DFT results

low-density a-InGaZnO<sub>4</sub> model with ρ = 5.53 g·cm⁻³, O atom (bonded to 3 In at 2.05 to 2.11 Å), pristine, quenched model 3 | LAK on r2SCAN geometries (remark: such values missed their lab check; a learned potential made the glass) | quadrupole coupling C_Q of ¹⁷O 4.54 MHz
reaction Ti(CH3)2Cp2* → Ti(CH3)2(Cp)* + (Cp)* on Si-terminated C54-TiSi2(111) | rev-vdW-DF2 (remark: a much lower path may exist; DFT didn't follow the whole path) | Ti-C distance in the transition state (breaking bond) 2.98 Å | magnitude of the transition state's imaginary frequency (rigid slab) 59 cm-1 | net Bader charge on the adsorbate in the transition state -0.21 e | zero-point correction to the forward barrier -0.11 eV
adsorbed CN on the Si-terminated (011) surface of MnP-type RhSi (axis convention b < a < c) | rev-vdW-DF2 | shortest bond from adsorbate C to surface Si 1.85 Å | C-N bond length within the adsorbate 1.17 Å
polar o-Hf<sub>0.5</sub>Zr<sub>0.5</sub>O<sub>2</sub> with 3.12% of the cations replaced by Ca and 1.56% of the O sites left vacant as compensation, (111) layer biaxially strained by 0%, one Zr<sub>16</sub>Hf<sub>15</sub>CaO<sub>63</sub> quasirandom cell, no configurational averaging | r2SCAN+rVV10 | effective coordination number of Ca 5.9 | mean bond length of Ca 2.298 Å | effective coordination number of Hf 6.7 | mean bond length of Hf 2.129 Å | effective coordination number of Zr 6.6 | mean bond length of Zr 2.143 Å
B3 aluminum antimonide, germanium substitutional on aluminum | r2SCAN+rVV10 (remark: this charge state isn't settled) | distance from the Ge atom to its nearest neighbour, Sb (charge 0) 2.71 Å | displacement of the Ge atom from the lattice site (charge 0) 0.04 Å | distance from the Ge atom to its nearest neighbour, Sb (charge -1) 2.72 Å | displacement of the Ge atom from the lattice site (charge -1) 1.78 Å
F occupying the oxygen site in amorphous 4:2:3 In-Ga-Zn oxide, ½F<sub>2</sub> and ½O<sub>2</sub> reservoirs, electron chemical potential at the CBM, O site with Ga/Zn/In bonds of 1.80/1.89/2.14 Å in the defect-free cell | HISS (remark: a learned potential made the glass; not checked against measurements; one site in one model) | formation energy (charge +1) -0.24 eV
diamond-cubic germanium, calcium at a substitutional site, 1×10²⁰ cm⁻³ defects in the -2 charge state, Ca displaced on relaxation into an interstitial–vacancy-like pair, without phonon–carrier scattering | HSE06 (partly with r2SCAN force constants) + T-matrix and Boltzmann transport (remark: the same calculation in r2SCAN missed its lab check on dopants that give free carriers; from a small supercell, whose images affect the defect strongly) | mean phonon-defect scattering rate from the mass change alone (0.5 THz) 0.0021 ns⁻¹ | mean phonon-defect scattering rate from the mass change alone (1 THz) 0.035 ns⁻¹ | mean phonon-defect scattering rate from the mass change alone (1.5 THz) 0.22 ns⁻¹ | mean phonon-defect scattering rate from the mass change alone (2 THz) 1.5 ns⁻¹ | mean phonon-defect scattering rate from the mass change alone (3 THz) 8.4 ns⁻¹ | mean phonon-defect scattering rate from the mass change alone (4 THz) 8.9 ns⁻¹
a free-standing (01-11) film of 6 cation layers cut from hexagonal (P-3m1) La2O3, indexed on a 3.9 × 3.9 × 6.1 Å cell, 2×1 cell, with 5 HF taken up on each face per 55 Å² cell | r2SCAN+rVV10 (remark: not checked against measurements) | spacing between cation layers 1 and 2 (counted from the surface, mean of both faces) 3.206 Å | spacing between cation layers 2 and 3 (counted from the surface, mean of both faces) 3.087 Å | spacing between cation layers 3 and 4 (counted from the surface, mean of both faces) 2.957 Å
carbon at the Σ13 (510) symmetric tilt boundary about the [001] axis in fcc copper, interstitial site, solute coverage 3.07 atoms/nm² | DFT-r2SCAN | shortest C-Cu distance 1.84 Å | Bader charge of the C solute -1.08 e | expansion normal to the boundary, relative to the clean one 0.09 Å
cleavage of the Al–Sb bond by HF in water for the Al(OH)<sub>2</sub>(H<sub>2</sub>O)-SbH<sub>2</sub> cluster model of AlSb, extra explicit waters: 3, etchant: 1 M, path: new group binds to the metal first | B3LYP-D4/C-PCM (remark: this method missed its lab check; the metal has fewer neighbors than in many solids, so may react far more easily than its film; the metal may hold too few waters; ωB97M-V's barriers on metals are below measured ones) | Gibbs energy rise at 25 °C (between the two points that set ωB97M-V's barrier) 48.2 kJ/mol
vacancy-compensated Be-doped zinc-blende GaN (18.8% of cation sites substituted, 6.25% of N sites vacant), σ = 0, single SQS configuration, Ga<sub>39</sub>Be<sub>9</sub>N<sub>45</sub> | r2SCAN+rVV10 (remark: not checked against measurements) | lattice constant a 4.429 Å
W atom at the Mo/Ta coincidence interface with Mo(110) ∥ bcc Ta(110), one solute per 0.63 nm² of interface, lattice-matched at 9:8 surface cells with a 19.5° twist, mismatch strain of 1.1% and 1.1% taken up by Ta | DFT-PBEsol (remark: the same calculation in r2SCAN missed its lab check; an idealized interface, with no sites tried inside the Ta; an atom of the conductor has entered the other material) | Rice-Wang change in the work of separation per solute atom (negative if embrittling) (solute on the Ta fracture surface) 2.03 eV
Ca and Hf co-doped wurtzite GaN (8.33% and 8.33% of cation sites, respectively), (0001) layer biaxially strained by -2%, one Ga<sub>40</sub>Ca<sub>4</sub>Hf<sub>4</sub>N<sub>48</sub> quasirandom cell, no configurational averaging | DFT-r2SCAN (remark: not checked against measurements) | electromechanical coupling kt² 1.3 %
initially clean (100) surface of TiN after 2.8 N per nm² have each been replaced by 3 F, removal of one surface atom as Ti(g), 0.71 nm² surface cell | r2SCAN+rVV10 (remark: not checked against measurements; a rebuilt layer, which a real surface needn't reach; an upper bound) | removal energy (at the easiest site found, with any ligands taken from the surface) 6.90 eV
c-Ge (Fd-3m) at a substitutional B doping level of 2.0×10²⁰ cm⁻³ (atomic fraction 0.463%), periodic neutral impurities, r2SCAN lattice of the undoped host, spin-orbit coupling neglected, conduction band minimum taken at the L point | TASK on r2SCAN geometries (remark: not checked against measurements) | Fermi level below the valence band edge (undoped host with as many holes in jellium) 0.169 eV
cyclo[CCH(O)CHCHCHCH](ads) + O(ads) → cyclo[CCCH(O)CHCHCH](ads) + OH(ads) on Ru(10-11) | optB88-vdW//rev-vdW-DF2 (remark: not checked against measurements) | reaction energy (each species adsorbed separately) 0.57 eV
hydrogenated amorphous silicon carbonitride (SiCN:H) with 39% H (modelled as Si36N22C28H54), reaction Si-C + HCl → Si-Cl + H-C of one molecule with one Si-C bond, at one 1.89 Å bond picked for a low transition state and for a low product, with the attacked Si bonded to 1 H, 1 N and 2 C, and the leaving C to 1 H and 3 Si at angles of 90°, 110° and 146° to the bond | PBE0-D3(BJ) on r2SCAN+rVV10 geometries (remark: the glass is a bond-switching model; the highest of 2 saddles) | computed gap of the cell at Γ (at the transition state) 4.24 eV
amorphous SiO2 with 4.1 OH per nm², reaction O-H* + SiMe3(NEt2) → O-SiMe3* + HNEt2 (SiMe3(NEt2) = (diethylamino)trimethylsilane), 1.45 nm² cell, gas at 10 Pa | transition-state theory on ωB97M-V//r2SCAN+rVV10 (remark: r2SCAN+rVV10 missed its lab check on sticking probabilities; one patch of a glass that a learned potential made; the adsorbed and transition states count from slightly different forms of the surface; the reference surface relaxed to a lower form; the slab has a lower form) | Arrhenius activation energy of the reaction from the adsorbed state (250 °C) 0.43 eV | log10 of the rate constant of the reaction from the adsorbed state in s⁻¹ (250 °C) 7.6
TaAl3 [I4/mmm], D022 structure | DFT-r2SCAN | lattice constant a 3.833 Å | lattice constant c 8.496 Å
amorphous oxide of Ga and Zn in the atomic ratio 1:2, O atom (bonded to 1 Ga and 3 Zn; 2.99 Å from the defect) at interstitial H (charge -1; as H on metal; nearest metals Ga at 1.6 Å, Zn at 1.8 Å, Zn at 2.8 Å, Ga at 2.9 Å and Ga at 2.9 Å) | DFT-r2SCAN (remark: such values missed their lab check; a learned potential made the glass; usually not the lowest form at this charge) | quadrupole coupling C_Q of ¹⁷O -2.42 MHz | field-gradient asymmetry η 0.83
polar orthorhombic (Pca21) Hf0.75Zr0.25O2 with Ba on 3.12% of the cation sites and compensating vacancies on 1.56% of the O sites, stress-free, one quasi-random Hf23Zr8BaO63 cell | r2SCAN+rVV10 | mean static permittivity (at fixed strain) 22.2 | static permittivity along the long axis a (at fixed strain) 19.9 | static permittivity along b (at fixed strain) 23.2 | static permittivity along the polar axis c (at fixed strain) 23.4
HfO<sub>2</sub> (hafnium oxide) [Pca2<sub>1</sub>, orthorhombic], titanium substitutional on hafnium, global-minimum configuration found for each charge state | DFT-r2SCAN (remark: the supercell may bias an open shell's anisotropy; not checked against measurements) | slope of the formation energy with tensile biaxial strain in the (001) plane (charge -1, Fermi level at the valence band top) 37 meV/% | slope of the formation energy with tensile strain under uniaxial stress along [100] (charge -1, Fermi level at the valence band top) 25 meV/%
vapor-phase N<sub>2</sub>H<sub>4</sub> addition to MoOF<sub>4</sub> producing Mo(NH<sub>2</sub>NH)(OH)F<sub>4</sub> | CCSD(T)//ωB97X-D3(BJ) (remark: not checked against measurements) | reaction enthalpy at 298 K 0.3 kJ/mol
Ag (silver) [Fm-3m, cubic], free-standing [110] NW (diameter 1.51 nm), 30 atoms per period | RPBE on rescaled r2SCAN geometries (remark: this method missed its lab check on elements' work functions) | work function 4.10 eV
free-standing wurtzite (P6_3mc) AlN(0001) slab with 7 cation layers, pristine surface | r2SCAN+rVV10 (remark: not checked against measurements; it may have no barrier to the lower form; only metastable) | effective coordination number in cation layer 7 (counted from the polarization's positive face) 3.8
the aqueous conversion of [Mo(OH)5(H2O)]⁻ (distorted octahedral, triplet) to [MoO(OH)3(H2O)]⁻ (trigonal bipyramidal, singlet), balanced by liquid water | PBE0-D3(BJ)/SMD//B3LYP-D4 with no outer waters (remark: not checked against measurements) | standard Gibbs energy change at 25 °C 14.5 kJ/mol
an isolated pair of neutral Si and Nb atoms, lowest electronic state found, relative to the separate atoms | scalar-relativistic PBE0 (remark: not checked against measurements) | interaction energy (1.1 Å apart) 68.27 eV | interaction energy (1.2 Å apart) 43.03 eV | interaction energy (1.3 Å apart) 26.98 eV | interaction energy (1.4 Å apart) 16.68 eV | interaction energy (1.5 Å apart) 9.988 eV | interaction energy (1.6 Å apart) 5.332 eV
SiH<sub>2</sub>Cl<sub>2</sub> adsorbed on GaN(0001) with OH on 3/4 of the top Ga atoms and H<sub>2</sub>O on the remaining 1/4, coverage 0.95 per nm², reacted: split into SiOH3Cl (with OH from the surface, unbound) and Cl (on Ga), 1 Si-Cl bond opened | RPBE-D3//r2SCAN+rVV10 (remark: not checked against measurements; the slab has an unscreened polarization field; the surface is metastable, as it has a lower form; other products may be lower) | reactive adsorption energy from the gas (negative if exothermic) -0.96 eV
AuIn<sub>2</sub> [Fm-3m, cubic] | DFT-PBEsol (remark: not checked against measurements) | electron-phonon coupling constant λ 0.391 | transport electron-phonon coupling constant λ_tr 0.356 | logarithmic average phonon energy ω_log 7.97 meV
Sr and Hf co-doped wurtzite GaN (25% and 25% of cation sites, respectively), σ = 0, single SQS configuration, Ga<sub>24</sub>Sr<sub>12</sub>Hf<sub>12</sub>N<sub>48</sub> | DFT-r2SCAN (remark: the same calculation in r2SCAN+rVV10 missed its lab check) | optical permittivity perpendicular to c 5.94 | optical permittivity along c 6.01
gaseous ReI2 | ωB97M-V//PBE0-D3(BJ) | ground-state spin multiplicity 6
bare Ta(110), HfCl4 adsorbed, 1.23 nm² cell | r2SCAN+rVV10 | molecular adsorption energy (negative if bound) -3.27 eV